1. amorphous InGaZnO_x (In/Ga/Zn molar ratio 2/1/1), O atom (bonded to 2 In, 1 Ga and 1 Zn at 1.90 to 2.32 Å), defect-free, quenched sample 2: r2SCAN with semicore states (remark: such values missed their lab check; a learned potential made the glass) ¹⁷O C_Q -2.07 MHz
2. polar o-Hf0.5Zr0.5O2 co-doped with cation-site V (12.5%) and anion-site N (6.25%), stress-free, one quasi-random Hf14Zr14V4O60N4 cell, single domain, axis 1 the long one and 3 along the polarization as counted from fluorite: DFT-HSE06 (remark: not checked against measurements; the polar phase is strongly distorted) effective thin-film piezoelectric constant d33,f, clamped in plane, along c -6.37 pm/V
3. hydroxylated m-ZrO2(-111) with 4.5 × 10¹⁴ bridging OH/cm², tricarbonyl(trimethylenemethane)ruthenium adsorbed on a full inhibitor layer of butylphosphonic acid (bound by BuPO3H2 + OH* → PC4H10O3* + H2O; 4.5 per nm²), less one molecule per cell,, 1.33 nm² cell: transition-state theory on ωB97M-V//r2SCAN+rVV10 (remark: not checked against measurements; the reference layer relaxed to a lower form; with estimated vibrations) Arrhenius activation energy for molecular desorption (250 °C) 0.55 eV, log10 of the rate constant for non-dissociative desorption in s⁻¹ at 150 °C 11.0, log10 of the rate constant for non-dissociative desorption in s⁻¹ at 250 °C 12.3, log10 of the rate constant for non-dissociative desorption in s⁻¹ at 350 °C 13.1
4. cuprite cuprous oxide, Cu vacancy, in its lowest form at each charge: DFT-HSE06 (remark: not checked against measurements) lowest of the three principal elastic dipole components, charge -1, Fermi level pinned to the VBM (positive = lattice dilation) -4.2 eV, elastic dipole P_mid (intermediate eigenvalue, positive for outward expansion of the crystal), charge -1, EF = VBM -4.2 eV, largest principal value of the elastic dipole tensor in charge state -1 with the Fermi level at the VBM (positive for lattice expansion) -3.3 eV
5. gas-phase dissociation tBuNH2⁺ → NHtBu + H⁺, parent molecule: tert-butylamine: ωB97M-V//ωB97X-D3(BJ) (remark: not checked against measurements) ΔE_diss(0 K) 9.18 eV
6. amorphous InGaZnO_x (In/Ga/Zn molar ratio 1/1/2), In atom (neighbours O at 2.05, 2.15, 2.15, 2.26, 2.31 and 2.36 Å; nearest metal Zn at 3.02 Å; 5.19 Å from the defect) at an O vacancy (charge +1; the missing O was bonded to 1 In and 2 Zn; nearest metals Zn at 1.9 Å, In at 2.0 Å, Zn at 2.4 Å, Zn at 2.8 Å and In at 3.4 Å): DFT-r2SCAN (remark: not checked against measurements; a learned potential made the glass; this method's Ga and In couplings were 30 to 70% too small in two measured radicals; the isotropic part lacks core polarization; this form is never the stable one in HSE06) isotropic hyperfine parameter a for In-115 141 MHz, principal value of A(¹¹⁵In) with the smallest magnitude 138 MHz, principal value of A(¹¹⁵In) with the second-largest magnitude 138 MHz, principal hyperfine parameter Aii of ¹¹⁵In (largest in magnitude) 146 MHz
7. amorphous oxide of In and Ga in the atomic ratio 1:2, O atom (bonded to 1 In and 2 Ga; 3.98 Å from the defect) at interstitial H (charge +1; as a hydroxyl; nearest metals Ga at 2.5 Å, Ga at 2.5 Å, Ga at 2.7 Å, Ga at 3.3 Å and Ga at 3.5 Å): LAK on r2SCAN geometries (remark: such values missed their lab check; a learned potential made the glass) ¹⁷O C_Q 4.54 MHz
8. e + ReO(OH) → OH + ReO+ + 2e (dissociative ionization, gas phase): PBE0-D3(BJ)//ωB97X-D3(BJ) (remark: not checked against measurements; a ground state's spin is unsure) thermochemical threshold Eth(0 K) 13.34 eV
9. gaseous RuClBr2⁻, quintet, anion of: dibromochlororuthenium: ωB97X-D3(BJ) ZPVE 0.059 eV
10. gaseous SiH2(SiMe3), name: dihydrido(trimethylsilyl)silicon: binary-encounter-Bethe (BEB) theory on Hartree-Fock orbitals with an ωB97M-V threshold (remark: not checked against measurements) total ionisation cross section σ_ion for 50 eV electrons 15.9 Å², total ionisation cross section σ_ion for 70 eV electrons 16.3 Å², total ionisation cross section σ_ion for 100 eV electrons 15.4 Å², total ionisation cross section σ_ion for 200 eV electrons 11.7 Å², total ionisation cross section σ_ion for 500 eV electrons 6.64 Å², total ionisation cross section σ_ion for 1000 eV electrons 3.97 Å²
11. phosphorus substituted for cobalt at the Σ11 (113)[1-10] symmetrical tilt grain boundary in fluorite-structured CoSi2, one solute atom per 0.94 nm²: DFT-r2SCAN (remark: not checked against measurements; the host has moments that may be an artifact; the fracture surfaces are metastable) Rice-Wang strengthening energy per solute atom (positive = strengthening, negative = embrittling), solute left at its as-cleaved site -0.65 eV, ΔW_sep (solute at its as-cleaved surface site) -0.11 J m⁻², as-cleaved fracture-surface segregation energy relative to substitutional solute in bulk CoSi2 (negative = attractive) -0.95 eV
12. the gas-phase reaction Co(iPr-amd)3 → Co(iPr-amd)2 + iPr-amd, iPr-amd: N,N'-diisopropylacetamidinato: r2SCAN-D4//PBE0-D3(BJ) (remark: not checked against measurements; the functionals disagree widely) bond dissociation enthalpy, ΔH_298 186.2 kJ mol⁻¹
13. one W atom on free-standing graphene with a divacancy whose 4 rim atoms each carry one H: r2SCAN+rVV10 (remark: this method missed its lab check; a lower state that displaces an atom of the sheet isn't counted) binding strength at the deepest site, measured from the isolated atom (positive if bound) 0.76 eV, energy at the most stable site relative to bulk W 7.60 eV, relative energy of the deepest site (zero: adatom on pristine sheet) -0.17 eV
14. gaseous SnMe2(iPr), name: isopropyldimethyltin: ωB97X-D3(BJ) ZPVE 4.501 eV
15. a-Al2O3 with a surface OH coverage of 7.2 per nm², bis(tert-butylimido)bis(dimethylamido)molybdenum adsorbed on a full inhibitor layer of aniline (bound by aniline + OH* → C6H6N* + H2O; 4.5 per nm²), less one molecule per cell,, 1.11 nm² cell: optB88-vdW//r2SCAN+rVV10 (remark: not checked against measurements; crowded by its periodic images; one patch of a glass that a learned potential made; the slab has a lower form) ΔE_ads for the molecularly adsorbed state (negative = stable) -1.14 eV
16. the gas-phase dissociative ionization e⁻ + BiS → Bi⁺ + S + 2 e⁻: B2GP-PLYP-D3(BJ)//ωB97X-D3(BJ) (remark: not checked against measurements; an atom's spin-orbit lowering may be too small) thermochemical threshold Eth(0 K) 10.49 eV